With r2SCAN+rVV10, we obtain for triclinic LiBr$_{7}$ (P-1, no. 2) a m$_{dh}$* of 8.8 m₀, a hole effective density of states (Nv) at room temperature of 6.5e+20 per cm³ and an energy separation between the two highest valence bands of 0.12 eV.
Calculations on monoclinic Ba$_{2}$Pt$_{2}$Al (C2/c, no. 15) with DFT (r2SCAN) yield an Im ε$_{inter}$ at ħω = 0.5 eV of 58, an Im ε$_{inter}$ at ħω = 0.75 eV of 54, an Im ε$_{inter}$ at ħω = 1 eV of 40, an Im ε$_{inter}$ at ħω = 1.25 eV of 28, an Im ε$_{inter}$ at ħω = 1.5 eV of 22 and an Im ε$_{inter}$ at ħω = 2 eV of 14.
Calculations on Ag5PuBr12 (C2/m) with r2SCAN+rVV10 yield a mean Bader atomic volume of silver of 18.3 Å3, a mean Bader atomic volume of plutonium of 19.2 Å3 and a mean Bader atomic volume of bromine of 32.8 Å3.
Calculations on AlCrAsO6 (P-31c) with r2SCAN+U yield a bulk modulus K of 219 GPa.
With DFT (r2SCAN), we obtain for Mg3Pt4Cu (P4/mmm) a V$_{zz}$ at the Cu nucleus of -1.82 ×10²¹ V/m², a quadrupole asymmetry parameter for copper of 0.00, a magnitude of the Cu quadrupole coupling constant of 9.67 MHz and a highest Cu NQR frequency of 4.83 MHz.
Calculations on monoclinic Ag$_{5}$Sb (C2/m, no. 12) with DFT (r2SCAN) (remark: metallic, and in good metals electrons carry most of the heat) yield a ratio of bulk modulus to shear modulus of 5.17, a longitudinal sound velocity v$_{L}$ of 3.37 km/s, a v$_{t}$ of 1.32 km/s, an average elastic wave velocity v$_{m}$ of 1.50 km/s, a Debye temperature T$_{D}$ of 168 K and an amorphous limit of the lattice thermal conductivity of 0.47 W/m·K.
With hybrid DFT (HSE06), we obtain for monoclinic CsRb$_{3}$K$_{2}$I$_{6}$ (C2/m, no. 12) a theoretical direct band gap of 4.92 eV, a theoretical SOC-corrected band gap of 4.58 eV and a theoretical spin-orbit-corrected direct band-gap energy of 4.58 eV.
With DFT (r2SCAN), we obtain for orthorhombic Ag$_{3}$Au$_{3}$Zn$_{2}$ (Cmcm, no. 63) an Im ε$_{inter}$ at ħω = 3 eV of 2.6 and an Im ε$_{inter}$ at ħω = 5 eV of 4.0.